Computed values

compound, case, functional, remark, reaction energy of ligand uptake [eV]
GaF3(01-12) with a single GaF3 unit added, "reaction GaBr* + F* + SiBr4(g) → GaBr2* + SiFBr3(g) at the added Ga atom (originally bonded to 6 F), 2.01 nm² cell", HSE06-D3(BJ)//r2SCAN+rVV10, not checked against measurements; a state may be metastable, -0.85
LaCl3 (10-10) surface, "reaction LaBr2* + Cl* + HBr(g) → LaBr3* + HCl(g) at a top La atom (originally bonded to 8 Cl), 1.96 nm² cell", rev-vdW-DF2//r2SCAN+rVV10, not checked against measurements, 0.00
FeCl2 (10-14) surface, "reaction Fe(py)* + pyridine(g) → Fe(py)2* (py = pyridine) at a top Fe atom (originally bonded to 5 Cl), 1.50 nm² cell", rev-vdW-DF2//r2SCAN+rVV10, not checked against measurements; its electronic state is in doubt, -0.71
HfF4 (-111) surface, "reaction Hf(C2H5)3* + F* + C2H6(g) → Hf(C2H5)4* + HF(g) at a top Hf atom (originally bonded to 6 F), 1.78 nm² cell", r2SCAN+rVV10, not checked against measurements, 3.03
α-AlF3 (11-20) surface, "reaction Al* + F* + C2H6(g) → Al(C2H5)* + HF(g) at a top Al atom (originally bonded to 5 F), 1.39 nm² cell", HSE06-D3(BJ)//r2SCAN+rVV10, not checked against measurements, 1.74
"SnO2(110) (rutile, fluorinated, F coverage 9.3 nm⁻²)", "reaction Sn(OCH3)3* + F* + CH3OH(g) → Sn(OCH3)4* + HF(g) at a top Sn atom (originally bonded to 5 O and 1 F), 1.29 nm² cell", RPBE//r2SCAN+rVV10, not checked against measurements; a state may be metastable; sensitive to the slab's thickness, 0.65
YF3 (010) surface, "reaction YI* + F* + HI(g) → YI2* + HF(g) at a top Y atom (originally bonded to 8 F), 1.66 nm² cell", r2SCAN+rVV10, not checked against measurements, 0.19
bare a-Al2O3, "reaction Al(OCH3)* + CH3OH(g) → Al(OCH3)2* + H* (on O) at a top Al atom (originally bonded to 3 O), 1.11 nm² cell", rev-vdW-DF2//r2SCAN+rVV10, not checked against measurements; one patch of a glass that a learned potential made, -1.97